First-principles data

* WGe2 [No. 139]: GGA-PBE N(E) within ~0.4 eV of EF 0.279 states/eV per atom
* Mo2WTa2 (010) [No. 69], t_film = 6.9 Å: PET-OMAD-S (machine-learned potential) surface energy σ 2.9 J/m²
* SnSi4C5 [I-4m2], neutral C vacancy (site 1 of 3), 50-atom cell, from the pure elements: GGA-PBE defect formation enthalpy ΔHf 4.5 eV
* AgCuBr2 [No. 160]: GGA-PBEsol cell volume per atom 25 Å³/atom